DFT results

3C-SiC in F-43m, interstitial Co, charge +1, 2 unpaired electrons, no free-carrier scattering, 1e20 defects/cm³, 300 K, relaxation-time approximation; r2SCAN + T-matrix and Boltzmann transport (remark: this method missed its lab check on dopants that give free carriers; the defect's scattering is probably a little low; leaves out scattering by the defect's spin or reorientation; may not be converged in the phonon mesh); phonon frequency (below which 50% of the heat is carried) 1.9 THz; phonon mean free path (below which 50% of the heat is carried) 2800 nm